Calculated properties

HSE06@PBE run on mercury zinc sulfide HgZn3S4 [P3m1], (0001)-plane biaxial strain: +1.5% finished: calculated band gap = 1.77 eV
DFT-PBE run on potassium silver fluoride K2AgF4 [Cmmm] finished: calculated band gap = 0.00 eV
DFT-HSE06 run on Al3P2As [P3m1] finished: calculated smallest direct gap = 3.108 eV
DFT (LDA) run on potassium strontium tin chloride K2SrSnCl6 [P4/mmm] finished: hole mass (harmonic mean over directions) = 0.206 m_e
DFT-HSE06 run on hafnium selenide HfSe2, freestanding sheet, isotropic in-plane strain of +1% finished: ionization potential = 6.07 eV
HSE06@PBE run on AlB3As4 [Imm2] finished: calculated smallest direct gap = 1.192 eV
DFT-r2SCAN run on face-centered cubic Au, (001)-plane biaxial strain: +4.5% finished: density of states within about 0.2 eV of the Fermi level = 0.274 states/eV per atom, mean Fermi velocity = 14.37 10⁵ m/s
MACE-MPA-0+D3(BJ) (machine-learned potential) run on yttrium aluminum sulfide YAlS3 [R32] finished: shear modulus (Hill average) = 33.78 GPa, Young's modulus (Hill average) = 90.01 GPa, elastic constant C11 = 134.8 GPa, elastic constant C12 = 72.72 GPa, elastic constant C13 = 64.72 GPa, elastic constant C33 = 131.7 GPa